First-principles data

According to HSE06, FrK2NbO4 in I-42m has a formation energy of -2.22 eV/atom.
According to r2SCAN, PrFe2Si2 in I4/mmm (remark: doubtful: it relaxed to a cell whose proportions differ from the given one's by over 8%) has a formation energy of -0.53 eV/atom.
At the revTPSS level, MgBeHg6S8 in F-43m (remark: doubtful: it includes the strain energy of another functional's geometry) shows a formation energy of -0.34 eV/atom.
According to PBEsol, LaAg8Te6 in R-3 has a formation energy of -0.27 eV/atom.
At the r2SCAN+rVV10 level, Ag2TeI6 in R-3 shows a formation energy of -0.46 eV/atom.
At the r2SCAN level, Rh4CuAg4 in Imm2 shows a formation energy of 0.26 eV/atom.
At the PBEsol level, Ga5N3SeS2 in Pmm2 shows a formation energy of -0.52 eV/atom.
At the PET-OMAD-S (machine-learned potential) level, Ti2TaSi4Ge2 in C2 shows a formation energy of -0.57 eV/atom.
At the PBEsol level, MoPt3 in P63/mmc shows a formation energy of -0.26 eV/atom.
At the r2SCAN level, Ta6Al7 in R-3m shows a formation energy of -0.31 eV/atom.
According to PBEsol, La4PSb3 in Cmmm has a formation energy of -1.30 eV/atom.
At the r2SCAN level, CdSiSbAs in I212121 shows a formation energy of -0.07 eV/atom.
According to PET-MAD-S 1.6 (machine-learned potential), Tl2HgBr4 in C2/m has a formation energy of -0.92 eV/atom.
According to LDA, CoGe in Pnma (remark: doubtful: it includes the strain energy of another functional's geometry) has a formation energy of -0.22 eV/atom.
At the r2SCAN+rVV10 level, CoNiAs in F-43m shows a formation energy of -0.11 eV/atom.
According to r2SCAN, BaCa2Ni3Sn3Ge6 in Fmm2 has a formation energy of -0.39 eV/atom.